r2SCAN+rVV10 run on amorphous HfO₂ with 6.7 OH groups/nm², surface Hf atom (bonded to 6 O, and to N of the adsorbate; 3.1 Å below the adsorbate-free surface's top heavy atom) beside the adsorbed product of the step O-H* + O-Hf(C5H5)(NMe2)2* → (O)2Hf(C5H5)(NMe2)* + HNMe2 (earlier: HfCp(NMe2)3 binds at O-H and loses NMe2 as HNMe2), coverage 0.84 per nm² (remark: one small patch, and a learned potential made the glass; the product may have lower forms) finished: shortest bond length Hf-O = 2.07 Å, longest bond length Hf-O = 2.33 Å, bond length Hf-N (to the adsorbate) = 2.29 Å